{"formula": "InGaZnO₄ in the amorphous phase", "case": "Zn atom (bonded to 4 O at 1.88 to 2.12 Å), defect-free, quenched sample 7", "xc": "r²SCAN", "remark": "such values missed their lab check; a learned potential made the glass", "nuclear quadrupole coupling constant C_Q of ⁶⁷Zn [MHz]": 30.7, "quadrupole asymmetry parameter η": 0.73}